DFT results

zincblende zinc monosulfide in F4̄3m, #216 | G0W0 from r2SCAN, before the exciton | calculated G0W0 band gap without excitonic effects: 3.74 eV